* bare copper(111) versus amorphous SiO2, OH coverage 4.1 nm⁻², initial uptake of isopropoxodimethylaluminium after the inhibitor acetylacetone (enol) (100 Pa; a layer with a one-molecule gap in each cell wherever it stays), P_prec = 10 Pa: transition-state theory on rev-vdW-DF2//r²SCAN+rVV10 (no better than guessing on published processes) (remark: this method missed its lab check on sticking probabilities; first steps on ideal surfaces, not a film's selectivity; one patch of a glass that a learned potential made; the reference surface relaxed to a lower form; the slab has a lower form; this approach missed its lab check on selectivity; uptake on Cu(111) is rough; uptake on SiO2 may be too high) decadic logarithm of the uptake rate ratio r(Cu(111))/r(SiO2) at 150 °C -0.4